Computed values

Compound  Symmetry  System  Functional  Binding energy of one added Mg atom [eV]  Voltage for one added Mg atom [V]  Volume that one added Mg atom takes up [Å³]  Change of the cell's net moment with one Mg atom added [μB]
Ca₂NiPtP₂  Pmc2₁  magnesium at an interstitial site  r2SCAN  -1.55  -0.77  11.2  0.00